[DFT (PBEsol)] WGe₂ (I4/mmm, #139), Hᵢ[0], calculated in a cell of 48 atoms: largest shift of a host atom = 0.171 Å
[DFT (r2SCAN)] sulvanite-type Cu₃TaS₄ (P4̄3m, #215), Fᵢ[0], calculated in a cell of 32 atoms: largest shift of a host atom = 0.126 Å
[DFT (PBEsol)] In2GaAlSb4 (Pm), neutral Al interstitial, 32-atom cell: largest shift of a host atom = 2.665 Å
[DFT (r2SCAN)] MgPbSeTe (R3m, #160), Liᵢ[0], calculated in a cell of 28 atoms: largest shift of a host atom = 0.259 Å
[DFT (PBE)] rokühnite (H₄FeO₂Cl₂), v_Cl[0], calculated in a cell of 36 atoms: largest shift of a host atom = 1.129 Å
[DFT (PBE)] GeSi5 (P3m1), neutral Li interstitial, 24-atom cell: largest shift of a host atom = 0.091 Å
[r2SCAN+D3(BJ)] rhombohedral Sb2Te3 (R-3m), neutral Te interstitial, 35-atom cell: largest shift of a host atom = 1.532 Å
[DFT (r2SCAN)] half-Heusler TiCoSb (F-43m), neutral H interstitial, 24-atom cell: largest shift of a host atom = 0.113 Å
[DFT (PBE)] ordered In₀.₅GaAl₀.₅O₃ (Cm, #8), Liᵢ[0], calculated in a cell of 30 atoms: largest shift of a host atom = 0.166 Å
[DFT (r2SCAN)] AlB2-type ZrB₂, Bᵢ[0], calculated in a cell of 24 atoms: largest shift of a host atom = 0.705 Å
[r2SCAN+D3(BJ)] Sb₂SeTe₂ (P1, #1), Oᵢ[0], calculated in a cell of 30 atoms: largest shift of a host atom = 0.563 Å
[PBE+D3(BJ)] TiBr₃ (R3̄, #148), Oᵢ[0], calculated in a cell of 32 atoms: largest shift of a host atom = 1.478 Å